- trigonal Ti<sub>9</sub>O<sub>2</sub>N<sub>4</sub> (space group P-3c1): r2SCAN meta-GGA formation energy -1.85 eV atom⁻¹
- NdGaTe2 (space group P21/m): r2SCAN meta-GGA formation energy -1.16 eV atom⁻¹